Calculated properties

Formula & Symmetry & Functional & Formation enthalpy [eV/atom] & lab value \\
\hline
hexagonal YAlO3 & P63/mmc & PBE & -3.26 & YAlO3 (perovskite, Pnma): formation enthalpy = -1813.4 kJ/mol (298 K) \\